DFT results

VPBr, two-dimensional structure, biaxially strained in plane by -1% | LDA | density of electronic states g(E) within roughly 0.2 eV on either side of the Fermi level: 1.065 states/eV per atom
MoRu in P-6m2 | PBE | density of electronic states g(E) within roughly 0.2 eV on either side of the Fermi level: 0.893 states/eV per atom | mean carrier speed at the Fermi energy: 5.123 10⁵ m/s
ScHf2Zr in Pmm2 | PBEsol | density of electronic states g(E) within roughly 0.2 eV on either side of the Fermi level: 0.791 states/eV per atom | mean carrier speed at the Fermi energy: 2.727 10⁵ m/s
Ta2TiVC4 in #12, -1% uniaxial strain parallel to [010] | PBEsol | density of electronic states g(E) within roughly 0.2 eV on either side of the Fermi level: 0.406 states/eV per atom | strain energy per atom: 1.673 meV atom⁻¹ | applied uniaxial stress (σ > 0 for tension): -5.178 GPa
FePtPdNi in #65, (001) plane strained biaxially by +1.5% | LAK | density of electronic states g(E) within roughly 0.2 eV on either side of the Fermi level: 0.699 states/eV per atom | spin polarisation near the Fermi level: -57.52 % | maximum local spin moment: 3.364 μ_B
HfTiN in #65, -2.4% uniaxial strain parallel to [010] | rev-vdW-DF2 | density of electronic states g(E) within roughly 0.2 eV on either side of the Fermi level: 0.442 states/eV per atom
Ru2Nb3N5 in #166 | PBE | density of electronic states g(E) within roughly 0.2 eV on either side of the Fermi level: 0.325 states/eV per atom
SrCaAl2O6 in #123, +0.75% uniaxial strain parallel to [001] | PBE | density of electronic states g(E) within roughly 0.2 eV on either side of the Fermi level: 0.642 states/eV per atom | strain energy per atom: 0.397 meV atom⁻¹ | applied uniaxial stress (σ > 0 for tension): 1.619 GPa